When atomic nitrogen incorporated interstitially just below the Si-terminated (011) facet of IrSi (lattice axes b < a < c, N coverage 5.1 nm⁻² (4 atoms per cell), most weakly bound adatom in its most stable site up to 2.15 Å deep, other adatoms remaining on the surface) is calculated with rev-vdW-DF2 (remark: this method missed its lab check on pure metals; the layer reconstructs the surface, and other reconstructions may be lower; a whole plane shifted sideways, so it may depend on the slab's size; metastable, as a structure with another adatom moved lies lower; reference state: metastable, as a structure with two adatoms bonded lies lower), the energy relative to N on the surface is 1.02 eV.